Computed values

At the r2SCAN+rVV10 level, a single Ag adatom on Cu(110) under 1.5% of biaxial tension (remark: not checked against measurements) shows an E_d (hopping, easiest direction) of 0.272 eV, a surface migration energy by the hopping mechanism, second easiest direction of 1.054 eV and an exchange diffusion barrier with a surface atom of 0.476 eV.